First-principles data

- intermetallic LaCuIn in #157, Pb_In, site fraction 1/9: r²SCAN+SOC mean density of states in a window of roughly ±0.4 eV centred on E_F 0.595 states/eV per atom
- Ti4NbMo3C4 (titanium niobium molybdenum carbide) in #160, H_i^0, 24-atom supercell: hybrid DFT (HSE06) mean density of states in a window of roughly ±0.4 eV centred on E_F 0.540 states/eV per atom
- Y2Cu3InGa4 in C222, Sn substituting for Ga (site 1 of 3), 1 in 12: DFT-PBEsol mean density of states in a window of roughly ±0.4 eV centred on E_F 0.346 states/eV per atom
- intermetallic RuCu4Al5 in #8: DFT (r2SCAN) mean density of states in a window of roughly ±0.4 eV centred on E_F 0.306 states/eV per atom
- MgLa3In12 in P4/mmm, Hf substituting for La (site 1 of 2), 1 in 6: hybrid DFT (HSE06) mean density of states in a window of roughly ±0.4 eV centred on E_F 0.392 states/eV per atom
- LaAgZn2 in Fm-3m: hybrid DFT (HSE06) mean density of states in a window of roughly ±0.4 eV centred on E_F 0.392 states/eV per atom
- intermetallic Hf3MnIr2 in #123, B_i^0, 24-atom supercell: DFT-PBEsol mean density of states in a window of roughly ±0.4 eV centred on E_F 0.548 states/eV per atom
- intermetallic SrZn5 in #191, K_Sr, site fraction 1/6: r²SCAN+D3(BJ) mean density of states in a window of roughly ±0.4 eV centred on E_F 0.358 states/eV per atom
- intermetallic TaPd5Zn4 in #123: HISS mean density of states in a window of roughly ±0.4 eV centred on E_F 0.263 states/eV per atom
- intermetallic WTaMoRu5 in #8: HISS mean density of states in a window of roughly ±0.4 eV centred on E_F 0.503 states/eV per atom, alloy formation enthalpy from the Fmm2 parent compounds WMo2Ru5 and WTa2Ru5 -2.946 meV per atom
- Sr2PdAg3Sb4 (strontium palladium silver antimonide) in #115: hybrid DFT (HSE06) mean density of states in a window of roughly ±0.4 eV centred on E_F 0.320 states/eV per atom
- fcc Pd, Ti_Pd, site fraction 1/27: HSEsol mean density of states in a window of roughly ±0.4 eV centred on E_F 1.087 states/eV per atom